DFT results

Ga3PtFe2U3 in P-6, #174 | PBEsol (remark: doubtful) | mean density of states in a window of roughly ±0.4 eV centred on E_F 1.603 states/eV per atom | degree of spin polarisation around E_F 36.57 % | largest on-site spin moment 1.023 μB | ΔE_mix vs. P-62m UPtGa and P-62m UFeGa -0.096 meV/atom
ZnBa2 in I4/mmm, #139, point defect Ag_{Zn}, 1 in every 9 substituted | rMS-RPBEl | mean density of states in a window of roughly ±0.4 eV centred on E_F 0.966 states/eV per atom
K4OBr2 in I4/mmm, neutral K interstitial, 35-atom cell | LAK | computed max. energy gap near E_F 1.099 eV | computed energy separation between the highest filled and lowest empty states 0.000 eV
HPb2PF10 in P-1, O substituting for F (site 3 of 5), 5% O | HSE06 | computed max. energy gap near E_F 3.230 eV | computed energy separation between the highest filled and lowest empty states 3.049 eV | total spin magnetic moment of the cell 1 μB | largest on-site spin moment 0.938 μB
Al2La3Mg in P4/mmm, #123, point defect Zn_{Al}, 1 in every 8 substituted | PBEsol | ΔE_sub 0.06 eV
Hf2CS in R3m, #160, point defect N_{S}, dopant: N, 11.1% | OFR2 | mean density of states in a window of roughly ±0.4 eV centred on E_F 0.152 states/eV per atom
Ti4Zr2C5 in R-3m, neutral Ti-on-Zr antisite, 33-atom cell, from the pure elements | PBEsol | E_f 0.71 eV
Pd7Mo in I4/mmm, #139 | r2SCAN+SOC | computed VBM–CBM gap 0.00 eV
AgCd2GaSe4 in I-42m, (100) surface, 9.0 Å film | PBEsol | ionization energy 5.80 eV
InPd4Gd in F-43m, #216 | r2SCAN | mean density of states in a window of roughly ±0.4 eV centred on E_F 0.480 states/eV per atom | degree of spin polarisation around E_F 6.29 % | largest on-site spin moment 6.817 μB
Ag2RbKO4 in Amm2, #38 | PBEsol | bulk modulus 32 GPa
Rh4Sc in I4/m, #87 | PBEsol | cell volume per atom 14.4 Å³ per atom
Sr2NiGe2 in C2/m, (010) surface, 8.6 Å film | HSE06 (remark: doubtful: it includes the strain energy of another functional's geometry) | γ_surf 0.82 J m-2
GaCuIrV (110) surface in F-43m, #216, 6.3 Å slab | r2SCAN | mean density of states in a window of roughly ±0.2 eV centred on E_F 0.805 states/eV per atom
HfZrCoAs, (100) film, about 10 Å thick (on the ordered crystal's own axes), with Sb for the outermost As | HSE06 | mean density of states in a window of roughly ±0.2 eV centred on E_F 0.539 states/eV per atom
Mg2SeI2, P substituting for Se in a sheet, 1 in 9 | r2SCAN+D3(BJ)-ATM | computed max. energy gap near E_F 3.163 eV | computed energy separation between the highest filled and lowest empty states 0.000 eV
Y6PAs5 in C2/m, #12, point defect V_{As}[0] (site 1 of 3), 36-atom supercell, referenced to the pure elements | LDA (remark: doubtful: it includes the strain energy of another functional's geometry) | E_f 3.61 eV
Bi2In3SbS6 in Cm, #8 | r2SCAN+rVV10 | E_form -0.43 eV per atom
Nb8Fe in Fmmm, (010) surface, 9.7 Å film | TASK | computed VBM–CBM gap 0.00 eV
L12 Rh3Nb (311) surface, 7.0 Å slab | HSE06 | mean density of states in a window of roughly ±0.2 eV centred on E_F 0.565 states/eV per atom
Hf2Pt9Sb in P4/mmm | r2SCAN | a-axis length 4.015 Å | c lattice constant 12.13 Å
Al2InP2Sb (100) surface in I-4m2, #119, 4.1 Å slab | LAK | electron affinity (EA) 3.23 eV
Co3Ni3Si4 in Pmm2, neutral Ni vacancy (next to 2 Co, 3 Ni and 6 Si), 30-atom cell | GAM | mean density of states in a window of roughly ±0.4 eV centred on E_F 0.718 states/eV per atom | degree of spin polarisation around E_F -27.06 % | total spin magnetic moment of the cell 7.34 μB | largest on-site spin moment 1.275 μB
MgZn4Se4Te in Imm2 | HSE12 | computed VBM–CBM gap 2.46 eV